Calculated properties

compound; symmetry; theory; net magnetization [μB/atom]
K2Zr2Sn2O7; #147; r²SCAN; 0.00
NaLi2Br3; #164; r²SCAN; 0.00
LiPdH; #131; PBEsol; 0.00
TaSeF3; #9; r²SCAN+rVV10; 0.00